When La- and Mo-codoped o-HfO₂ (Pca2₁), La at 12.5% and Mo at 6.25% of the cation sublattice (fully relaxed, single Hf₂₆La₄Mo₂O₆₄ SQS) is calculated with r2SCAN+rVV10, the density (ρ) is 9.556 g/cc and the effective polar phonon wavenumber is 274 1/cm.
When solid Al2Ni(acac)4(OiPr)4 (molecular crystal, space group Ccce, 2 formula units per primitive cell) is calculated with rev-vdW-DF2, the D_calc is 1.316 g/cc, the min(a, b, c) is 14.418 Å, the second-shortest cell length is 15.062 Å and the largest unit cell dimension is 17.323 Å.
When solid Pb(C14H24P)2 (C14H24P has SMILES Cc1c(C(C)(C)C)[p-]c(C(C)(C)C)c1C) (molecular crystal, space group P21/c, 4 formula units per primitive cell) is calculated with rev-vdW-DF2, the D_calc is 1.518 g/cc and the unique-axis cell parameter is 15.340 Å.
We ran rev-vdW-DF2 on solid Mn(hmds)2(thf)2 (molecular crystal, space group P21/c, Z = 4 in the primitive cell) and found that its D_calc is 1.160 g/cc and its unique-axis cell parameter is 12.048 Å.
When Co₆₅Ta₃₅ (amorphous) (melt-quench amorphous model, starting magnetic order ferromagnetic) is calculated with PBEsol (remark: from only two cells; a learned potential made the glass), the mass density (ρ_m) is 13.4 g/cc.
We ran PBEsol on randomly distributed substitutional Cl on Al sites in CuAl₂ in I4/mcm (11.9 defects per 100 lattice sites, i.e. 18% of the Al sublattice) (remark: the lattice partly rebuilt itself on relaxing; a cell changed shape, which a film might not allow) and found that its D_calc is 4.22 g/cc and its volume change relative to the perfect crystal with the same number of lattice sites (uncertainty at least 0.5 percentage points) is 9.3 %.
When m-phase Hf₀.₂₅Zr₀.₇₅O₂ (P21/c) with a silicon content of 6.25% of all cations (fully relaxed, single Zr₂₃Hf₇Si₂O₆₄ SQS) is calculated with r2SCAN+rVV10, the density (ρ) is 6.582 g/cc and the effective polar phonon wavenumber is 356 1/cm.
When solid Fe(C6H8P)(C5H5) (C6H8P has SMILES PCc1cc[cH-]c1) (molecular crystal, space group P21/c, Z = 4 in the primitive cell) is calculated with rev-vdW-DF2, the D_calc is 1.522 g/cc, the unique-axis cell parameter is 7.480 Å and the lowest zone-center optical phonon frequency is 4 1/cm.
We ran PBEsol on randomly distributed substitutional Mg on Rh sites in Rh in Fm3̄m (N_defects/N_sites = 2.9/100) and found that its D_calc is 12.4 g/cc and its volume change relative to the perfect crystal with the same number of lattice sites (uncertainty at least 0.5 percentage points) is 0.4 %.
We ran r2SCAN+rVV10 on monoclinic (P21/c) Hf0.5Zr0.5O2 with Si on 3.12% of the cation sites and Ce on 3.12% of the cation sites (stress-free, one quasi-random Hf15Zr15SiCeO64 cell) and found that its density (ρ) is 7.764 g/cc and its effective polar phonon wavenumber is 347 1/cm.
We ran r2SCAN+rVV10 on Al/H co-substituted polar orthorhombic ZrO₂, Al at 3.12% of the cation sublattice and H at 1.56% of the anion sublattice (fully relaxed, single Zr₃₁AlO₆₃H SQS) and found that its density (ρ) is 5.956 g/cc and its effective polar phonon wavenumber is 309 1/cm.